DFT results

## SrCo12O19 in P63/mmc
HSE06 results
computed direct gap Eg^dir: 0.91 eV
computed band gap with SOC: 0.88 eV

## Fe₃MnTi₂ in P6₃/mmc, no. 194
r2SCAN results
site magnetic moment (max.): 2.87 μ_B
magnetization: 1.00 T
spin polarization ratio at the Fermi energy (absolute value): 32 %

## V₂Ti₃Cr₃Li₄O₁₆ in P1, no. 1
r2SCAN results
V/N: 10.2 Å3/atom

## Sn₆Ru₄Ba(310) surface in I-42m, no. 121
RPBE results
surface energy: 0.90 J/m2